Calculated properties

According to r²SCAN, the (110) HfMnCuSe4 surface in Imma, no. 74 (outermost layer 0.5 Se (out of MnHfSe4), subsurface Cu) has a work function of 5.49 eV.
According to r²SCAN+rVV10, Na2TeBr6 in R-3, no. 148 has an exfoliation energy of 10.7 meV/Å², an exfoliation energy of 53 meV/atom and a layer ionisation energy of 7.32 eV.
According to r²SCAN, the (120) VRbO3 surface in Pbcm, no. 57 (outermost layer 2 O, subsurface O) has a surface energy of 0.24 J/m².
According to r²SCAN, the (10-10) Pt2ScLaSi2 surface in P-3m1, no. 164 (outermost layer PtSi, subsurface PtSi) has a work function of 4.75 eV.
At the r²SCAN with HSE06 band edges level, N on the O site in wurtzite ZnO shows a zero phonon line (hole capture at charge -1) of 1.57 eV, a relaxation energy (hole capture at charge -1) of 0.41 eV, a mean phonon energy (hole capture at charge -1) of 46 meV, a lower bound on the Huang Rhys factor (hole capture at charge -1) of 8.9, a classical barrier to nonradiative capture (hole capture at charge -1) of 0.82 eV and an emission peak if radiative (hole capture at charge -1) of 1.16 eV.
At the r²SCAN+rVV10 with HSE06 band edges level, a Se antisite on the S site in ordered SiSe0.5S1.5 in Cm, no. 8 (site 2a at 0.62 0 0.32) shows a zero phonon line (electron capture at charge +1) of 3.30 eV, a relaxation energy (electron capture at charge +1) of 0.54 eV, a mean phonon energy (electron capture at charge +1) of 39 meV, a classical barrier to nonradiative capture (electron capture at charge +1) of 3.55 eV, an emission peak if radiative (electron capture at charge +1) of 2.76 eV and an emission width at 300 K (electron capture at charge +1) of 0.43 eV.
At the r²SCAN+U+rVV10 level, Re2MnO8 in C2/m, no. 12 shows an exfoliation energy of 26.7 meV/Å², an exfoliation energy of 72 meV/atom and a layer ionisation energy of 7.63 eV.
According to r²SCAN with HSE06 band edges, Al on the Zn site in Sn2ZnBeAs4 in I-4, no. 82 (in the growth that favours it most) has a formation energy with Fermi level in mid gap of 0.21 eV.
At the r²SCAN level, the (001) U2SbN2 surface in I4/mmm, no. 139 (outermost layer half a plane of Sb, subsurface U) shows a surface energy of 0.99 J/m².
According to r²SCAN+rVV10, a randomly substituted solid solution of NbxW1−xS2 (x = 0.25) in R3m, no. 160 has a mean nearest neighbour distances (Nb–S) of 2.46 Å and a mean nearest neighbour distances (W–S) of 2.41 Å.
At the r²SCAN level, the (100) Fe4Mn8Y surface in Cm, no. 8 (outermost layer Mn, subsurface Mn and 4 Fe and, on the other side, outermost layer YMn4, subsurface Mn) shows a mean surface energy of 1.90 J/m² and a mean tensile surface stress averaged over directions of -0.1 N/m.
According to HSE, As on the Si site neighboring As on the Si site in zinc-blende Si0.5Ge0.5 in F-43m, no. 216 (an ordered alloy) (remark: As_Si–As_Si(+2) can rearrange into a lower defect; As_Si–As_Si can rearrange into a lower defect; shallow levels aren't counted) has a highest stable charge of 2 e.